DFT results

1. sinoite (Si2N2O), point defect Cu_i, in the lowest-lying minimum on its diffusion path: DFT-HSE06 (remark: not checked against measurements) relaxation volume (charge +1, Fermi level at the valence band top) -6.7 Å³, relaxation volume (charge +1, Fermi level at the conduction band bottom) 2.5 Å³